DFT results

[r²SCAN] monoclinic HfO2 [P2_1/c], nearest-neighbor C_O–C_O pair, global-minimum configuration found for each charge state (remark: its two charges lie on unlike sites or axes; not checked against measurements): (+1/0) charge transition level above the VBM = 3.00 eV, pressure coefficient of the energy separation from the VBM up to the (+1/0) level = 39 meV/GPa, linear pressure coefficient of E_CBM − ε(+1/0) = -33 meV/GPa
[HSE06] h-BN [P6_3/mmc], Re_B defect (remark: spin-orbit coupling matters here, and is left out; less sure for a partly filled d or f shell; the host's gap may be too narrow): (+2/+1) charge transition level above the VBM = 1.08 eV, (+2/+1) charge transition level below the CBM = 4.44 eV, (+1/0) charge transition level above the VBM = 2.27 eV, (+1/0) charge transition level below the CBM = 3.24 eV, (0/-1) charge transition level above the VBM = 3.96 eV, (0/-1) charge transition level below the CBM = 1.55 eV
[DD-r²SCAN] 4H-SiC [P6_3mc], nearest-neighbor O_i–O_C pair, global-minimum configuration found for each charge state (remark: its two charges lie on unlike sites or axes; not checked against measurements): (+2/0) charge transition level above the VBM = 0.47 eV, pressure coefficient of the energy separation from the VBM up to the (+2/0) level = 4 meV/GPa, linear pressure coefficient of E_CBM − ε(+2/0) = -1 meV/GPa
[G0W0 from r²SCAN + r²SCAN relaxation energies] beta-Si3N4 [P63/m], interstitial Ag (remark: a lower state may be missing; less sure for a partly filled d or f shell; a charge may not be stable; the host's gap may be too narrow; not converged with the cell's size; not checked against measurements): (+1/0) charge transition level above the VBM = 4.77 eV, (0/-1) charge transition level above the VBM = 4.95 eV
[rev-vdW-DF2] Ti adatom on freestanding 1L-MoS2 (2H, biaxial strain ε = +4%) (remark: such values missed their lab check): (+2/+1) charge transition level above the VBM = -0.34 eV, (+2/+1) charge transition level below the CBM = 1.24 eV, Fermi-level position of the +2/+1 charge-state transition, with the vacuum level as zero = -6.28 eV, (+1/0) charge transition level above the VBM = -0.23 eV, (+1/0) charge transition level below the CBM = 1.13 eV, Fermi-level position of the +1/0 charge-state transition, with the vacuum level as zero = -6.16 eV
[r²SCAN+rVV10] interstitial W inside the layer in free-standing monolayer WSe2 (2H) under 4% biaxial tension (remark: such values missed their lab check): (+1/0) charge transition level above the VBM = 0.26 eV, (+1/0) charge transition level below the CBM = 0.86 eV, Fermi-level position of the +1/0 charge-state transition, with the vacuum level as zero = -5.15 eV
[HSE06] wurtzite GaN [P63mc], B on Ga's site next to B on Ga's site, in its lowest form at each charge (remark: the pair may not be bound; its two charges lie on unlike sites or axes; not checked against measurements): (+1/0) charge transition level above the VBM = 0.94 eV, pressure coefficient of the energy separation from the VBM up to the (+1/0) level = -46 meV/GPa, linear pressure coefficient of E_CBM − ε(+1/0) = 84 meV/GPa
[HSE06] substitutional defect Zr_Se in an unsupported 1T-ZrSe2 sheet one monolayer thick (remark: a shallow level, mostly set by the cell's size; depends on the cell's size; the same atoms are lower as another defect; such values missed their lab check): (+1/0) charge transition level above the VBM = 1.04 eV, (+1/0) charge transition level below the CBM = 0.16 eV, Fermi-level position of the +1/0 charge-state transition, with the vacuum level as zero = -5.13 eV
[DD-RSH-CAM] HfZrO4 [P2_1], As_O defect, ordered alloy structure, 2a position with a local environment of 2 Zr, 1 Hf and 1 O, site–neighbour distances averaging 2.21 Å (remark: this method missed its lab check): (+5/+3) charge transition level above the VBM = 3.04 eV, (+5/+3) charge transition level below the CBM = 3.70 eV, (+3/+1) charge transition level above the VBM = 3.35 eV, (+3/+1) charge transition level below the CBM = 3.39 eV, (+1/-1) charge transition level above the VBM = 3.95 eV, (+1/-1) charge transition level below the CBM = 2.79 eV
[DD-RSH-CAM + a hydrogenic model with r²SCAN's band mass] rhombohedral Sb2Te3, Cu_i defect (remark: an unsure finite-size correction; a lower state may be missing; spin-orbit coupling matters here, and is left out; less sure for a partly filled d or f shell; this method missed its lab check): (+1/0) charge transition level above the VBM = 0.28 eV, (+1/0) charge transition level below the CBM = 0.00 eV
[DD-r²SCAN] α-Al2O3, Ni_i defect, global-minimum configuration found for each charge state (remark: not checked against measurements): (+1/0) charge transition level above the VBM = 7.98 eV, pressure coefficient of the energy separation from the VBM up to the (+1/0) level = 7 meV/GPa, linear pressure coefficient of E_CBM − ε(+1/0) = 43 meV/GPa
[DD-RSH-CAM] ZrO2 [Pca2_1], As_O defect, 4a site, nearest neighbours 3 Zr + 1 O, d_avg = 2.23 Å (remark: an unsure finite-size correction; this method missed its lab check): (+5/+3) charge transition level above the VBM = 3.20 eV, (+5/+3) charge transition level below the CBM = 3.27 eV
[rev-vdW-DF2] interstitial vanadium inside the layer in free-standing monolayer 2H-MoSe2 (remark: such values missed their lab check): (+1/0) charge transition level above the VBM = 0.82 eV, (+1/0) charge transition level below the CBM = 0.67 eV, Fermi-level position of the +1/0 charge-state transition, with the vacuum level as zero = -4.71 eV, (0/-1) charge transition level above the VBM = 1.60 eV, (0/-1) charge transition level below the CBM = -0.11 eV, Fermi-level position of the 0/-1 charge-state transition, with the vacuum level as zero = -3.93 eV
[HISS] diamond cubic Si [Fd-3m], V_Si defect, spin state with total moment 0 μB for defect charge 0 and 1 μB for defect charge -1 (remark: the spin is unsure; this method missed its lab check): (0/-1) charge transition level above the VBM = 0.93 eV, (0/-1) charge transition level below the CBM = 0.49 eV
[r²SCAN+rVV10 + spin-orbit coupling] substitutional defect Zn_Sn in an unsupported 1T-SnSe2 sheet one monolayer thick (remark: a shallow level, mostly set by the cell's size; depends on the cell's size; the same atoms are lower as another defect; such values missed their lab check): (+2/+1) charge transition level above the VBM = 0.16 eV, (+2/+1) charge transition level below the CBM = 0.92 eV, Fermi-level position of the +2/+1 charge-state transition, with the vacuum level as zero = -6.13 eV
[dielectric-dependent range-separated hybrid r²SCAN] Si monovacancy in a free-standing MoSi2N4 monolayer (remark: an unsure charge correction; such values missed their lab check): (-1/-2) charge transition level above the VBM = 1.54 eV, (-1/-2) charge transition level below the CBM = 1.31 eV, Fermi-level position of the -1/-2 charge-state transition, with the vacuum level as zero = -4.49 eV
[r²SCAN with HSE06 band edges] wurtzite BeO, In_Be defect (remark: an unsure finite-size correction; the host's gap may be too narrow; this method missed its lab check): (-1/-3) charge transition level above the VBM = 9.14 eV, (-1/-3) charge transition level below the CBM = 0.42 eV